Crystal	Symmetry	System	Method	Remark	Result
MoPt2Si2Ge	-	(010)-cut slab, ca. 9 Å thick, in the ordered crystal's own setting, outermost Si sites occupied by V	DFT (PBEsol)	-	workfunction 3.7 eV
PtB	P-3m1	(10-10) surface, 10.6 Å film	hybrid DFT (HSE06)	-	density of states within about 0.2 eV of the Fermi energy 0.183 states/eV per atom
Rb2PdCl3I	Amm2	-	DFT (r2SCAN)	-	cell volume per atom 35 Å³/atom
Ca3Ag3AsSb2	P-62m	(10-10) surface plane, t_film = 12.7 Å	DFT (r2SCAN)	-	computed energy gap 0.0 eV
W3O8	P2/c	niobium substituting for tungsten (site 1 of 2), substituted fraction x = 1/12	vdW-DF-cx	-	density of states within about 0.4 eV of the Fermi energy 0.402 states/eV per atom
Zn5S2SeTe2	Cm	(010) surface, 8.1 Å film	GAM	-	ionisation energy 5.6 eV
LaNi2BiSb	P4/nmm	(100) surface plane, t_film = 6.8 Å	DFT (PBEsol)	-	density of states within about 0.2 eV of the Fermi energy 0.768 states/eV per atom
Pt3Pd3S11Cl	Cm	closely spaced dopants	mBEEF	doubtful: it includes the strain energy of another functional's geometry	pair association energy (negative favors association) 0.220 eV
iridium monoboride	P-6m2	(11-20) surface plane, t_film = 13.6 Å	optB86b-vdW	-	density of states within about 0.2 eV of the Fermi energy 0.449 states/eV per atom
O3-sodium titanium disulfide	R-3m	(11-20) surface plane, t_film = 6.9 Å	DFT (r2SCAN)	-	density of states within about 0.2 eV of the Fermi energy 0.578 states/eV per atom
Ga5P2Sb3	Imm2	(100) surface, 8.3 Å film	HSEsol	-	electron affinity 3.9 eV
LaYIrGa	Amm2	(010) surface plane, t_film = 10.4 Å	DFT (PBEsol)	-	γ_surf 1.1 J m⁻²
Fe2Pt2Pd5	C2/m	(010) surface plane, t_film = 7.6 Å	DFT (PBEsol)	-	density of states within about 0.2 eV of the Fermi energy 1.033 states/eV per atom; spin polarization P close to the Fermi level -21.80 %; largest on-site spin moment 3.286 Bohr magnetons
Ni2Sn3	-	(0001)-cut slab, approximately 12 Å thick, with Al on the outermost Sn sites	HSE12s	-	workfunction 4.3 eV
Mg6Si2N	Fm-3m	(111) surface plane, t_film = 4.9 Å	DFT (r2SCAN)	-	γ_surf 0.8 J m⁻²
Ta2PtPd4	C2/m	-	TM	-	computed energy gap 0.0 eV
SrCaSi	F-43m	(110) surface plane, t_film = 10.4 Å	DFT (PBEsol)	-	electron affinity 2.7 eV
Sc4PtIn3	P4/mmm	(110) surface, 11.4 Å film	AM05	doubtful: it includes the strain energy of another functional's geometry	γ_surf 1.2 J m⁻²
TiPd2	I4/mmm	Ga substituting for Pd, 1 in 18	SevenNet-0 (machine-learned potential)	-	ΔE_sub 0.0 eV
Ti6CO2	Pnnm	-	MACE-MPA-0 (machine-learned potential)	-	formation enthalpy -1.5 eV per atom
Hf2Sn2S7Se	P3m1	neutral hafnium vacancy (site 1 of 2), supercell size: 36 atoms	TPSS	-	computed width of the largest electronic gap close to E_F 0.824 eV; computed gap between the highest occupied and lowest unoccupied levels 0.824 eV
B5PAs2Sb2	Imm2	-	HISS	-	computed smallest valence-to-conduction band gap at the same k-point 1.335 eV
LaAg2Zn2	I4/mmm	-	MACE-MPA-0 (machine-learned potential)	-	single-crystal elastic constant C44 20.13 GPa; polycrystalline Poisson's ratio ν (Hill average) 0.394; longitudinal acoustic velocity (polycrystalline average) 3.173 km/s; polycrystalline shear wave velocity 1.327 km/s; θ_D from elastic constants 161.3 K
ZrRu6P4	P-6m2	neutral Ru vacancy (11-fold site), 33-atom cell	r2SCAN+D3(BJ)	-	density of states within about 0.4 eV of the Fermi energy 0.395 states/eV per atom
Cd2SnSe4	I-4	-	HLE16	-	effective mass of electrons 0.28 m_e
CsFe2Sb2	I4/mmm	-	hybrid DFT (HSE06)	doubtful: the cells may differ in a second way, such as a distortion that only some of them made, so their differences needn't come from the stated change	density of states within about 0.4 eV of the Fermi energy 0.349 states/eV per atom; spin polarization P close to the Fermi level -20.29 %; largest on-site spin moment 2.902 Bohr magnetons
CaCoF4	I41/a	(001) surface plane, t_film = 8.2 Å	hybrid DFT (HSE06)	-	largest on-site spin moment 2.678 Bohr magnetons
ScZr2Au6	C2/m	neutral zirconium on the gold site (next to 5 Au, 1 Sc and 4 Zr), supercell size: 27 atoms	hybrid DFT (HSE06)	-	density of states within about 0.4 eV of the Fermi energy 0.412 states/eV per atom
Cs2YbBr3Cl	Immm	-	DD-r2SCANH	4f levels left out	computed energy gap 7.4 eV
CsRbHgSn	Amm2	-	HISS	-	computed width of the largest electronic gap close to E_F 0.632 eV; computed gap between the highest occupied and lowest unoccupied levels 0.632 eV
Zn4STe3	I-42m	-	DFT (PBEsol)	-	wavenumber of the lowest-lying optical phonon at the Brillouin zone centre (negative if imaginary) 59.36 1/cm
Ba12Sr10CaMg	C2/m	-	PET-OMat-S (machine-learned potential)	-	formation enthalpy 0.0 eV per atom